{"compound": "bare TiN(100)", "system": "reaction C4H10O3P* + H2 → BuPO3H2 + H* at a full inhibitor layer of butylphosphonic acid (bound by BuPO3H2 → PC4H10O3* + ½ H2; 5.6 per nm²), 1.78 nm² cell", "method": "RPBE//r²SCAN+rVV10", "remark": "r2SCAN+rVV10 missed its lab check on layers' densities and losses; a higher saddle may lie on the way", "ΔE_TS (vs. separated reactants) [eV]": 2.85, "highest energy barrier from a minimum lying on the path itself [eV]": 1.25}
{"compound": "Co native oxide surface model: wurtzite CoO(0001), 5.7 OH/nm², all bridging", "system": "reaction [C4H9O3P]H* + MoCl5 → [C4H9O3P]MoCl4* + HCl at a full inhibitor layer of butylphosphonic acid (bound by BuPO3H2 → PC4H10O3* + H*; 2.8 per nm²), 1.40 nm² of surface per supercell", "method": "optB88-vdW//r²SCAN+rVV10", "remark": "not checked against measurements; an unconfirmed saddle; its electronic state is in doubt; this method nearly closes the oxide's gap", "ΔE_TS (vs. separated reactants) [eV]": -1.38, "E_a from the adsorbed state [eV]": 0.62}
{"compound": "clean Ru(0001)", "system": "reaction [C2H3O2]* + CoCp(CO)2 → [C2H3O2]Co(C5H5)(CO)* + CO (CoCp(CO)2 = dicarbonyl(cyclopentadienyl)cobalt) at a full inhibitor layer of acetic acid (bound by AcOH → C2H3O2* + ½ H2; 7.6 per nm²), 1.57 nm² of surface per supercell", "method": "rev-vdW-DF2//r²SCAN+rVV10", "remark": "not checked against measurements; its electronic state is in doubt", "ΔE_TS (vs. separated reactants) [eV]": 2.02, "E_a from the adsorbed state [eV]": 2.40}
{"compound": "a-SiO2 with an OH site density of 4.1 sites/nm²", "system": "reaction [C8H17O3P]H* + Ru(EtCp)2 → [C8H17O3P]Ru(EtCp)* + EtCpH (Ru(EtCp)2 = bis(ethylcyclopentadienyl)ruthenium) at a full inhibitor layer of octylphosphonic acid (bound by OctPO3H2 + OH* → PC8H18O3* + H2O; 4.1 per nm²), less one molecule per cell,, 1.45 nm² of surface per supercell", "method": "rev-vdW-DF2//r²SCAN+rVV10", "remark": "not checked against measurements; a higher saddle may lie on the way; from a constrained structure, not a true saddle; one patch of a glass that a learned potential made; the reference layer relaxed to a lower form; the slab has a lower form", "ΔE_TS (vs. separated reactants) [eV]": 2.43, "E_a from the adsorbed state [eV]": 3.12}
{"compound": "a-Al2O3 with an OH site density of 7.2 sites/nm²", "system": "reaction O-H* + MoO2(acac)2 → O-MoO2(acac)* + Hacac (MoO2(acac)2 = bis(acetylacetonato)dioxomolybdenum) at a full inhibitor layer of aniline (bound by aniline + OH* → C6H6N* + H2O; 4.5 per nm²), less one molecule per cell,, 1.11 nm² of surface per supercell", "method": "rev-vdW-DF2//r²SCAN+rVV10", "remark": "not checked against measurements; a higher saddle may lie on the way; one patch of a glass that a learned potential made; the slab has a lower form; the top may be a constrained point on the way into the layer", "ΔE_TS (vs. separated reactants) [eV]": 3.17}
{"compound": "disordered RuO2 layer on Ru(0001), with 3.8 OH per nm² (a model of ruthenium's native oxide)", "system": "reaction O-H* + Hf(NEtMe)4 → O-Hf(NEtMe)3* + HNEtMe (Hf(NEtMe)4 = tetrakis(ethylmethylamido)hafnium), 1.57 nm² cell", "method": "r²SCAN+rVV10", "remark": "this method missed its lab check on barriers; a lower path may exist; a structure isn't fully relaxed; one patch of a glass that a learned potential made", "ΔE_TS (vs. separated reactants) [eV]": -2.74}
{"compound": "clean W(110)", "system": "reaction MoCl5 → MoCl5* (between the inhibitors) at a full inhibitor layer of pinacolborane (bound by HBpin → BC6H12O2* + ½ H2; 2.7 per nm²), 1.48 nm² of surface per supercell", "method": "rev-vdW-DF2//r²SCAN+rVV10", "remark": "not checked against measurements; the inhibitors move aside, over an unknown barrier; the top may be a constrained point on the way into the layer", "ΔE_TS (vs. separated reactants) [eV]": -0.55}
{"compound": "clean Cu(111)", "system": "reaction Ru(EtCp)2 → C14H17Ru* + H* (by C-H scission; Ru(EtCp)2 = bis(ethylcyclopentadienyl)ruthenium) at a full inhibitor layer of p-toluidine (bound by toluidine → C7H8N* + ½ H2; 4.0 per nm²), 1.48 nm² of surface per supercell", "method": "r²SCAN+rVV10", "remark": "not checked against measurements", "ΔE_TS (vs. separated reactants) [eV]": 2.07, "E_a from the adsorbed state [eV]": 2.70, "shift of the transition-state energy by the inhibitor, inhibited less uninhibited surface, each at its best site [eV]": 2.11, "reaction energy from the separated reactants to the adsorbed products [eV]": 1.31}